First-principles data

| compound | symmetry | functional | principal EFG component V_zz at the Al site [×10²¹ V/m²] | asymmetry parameter of the electric field gradient at Al | Al quadrupolar coupling magnitude [MHz] | frequency of the uppermost Al NQR line [MHz] |
|---|---|---|---|---|---|---|
| Sc4Ag2GaAl | R-3m | r²SCAN | -0.16 | 0.00 | 0.567 | 0.170 |